Calculated properties

r2SCAN on r2SCAN+rVV10 geometries run on bare W(110) slab, surface W atom (bonded to H and 10 W; level with the adsorbate-free surface's top heavy atom; one of 2 alike) beside the adsorbed product of the step NMe2* → MeN=CH2* + H* (earlier: NMe2 is adsorbed alone), coverage 0.88 per nm² (remark: the product may have lower forms) finished: ground-state Bader charge of W = 0.11 e, atoms-in-molecules (AIM) charge on W with the core vacancy present and its charge counted = -0.48 e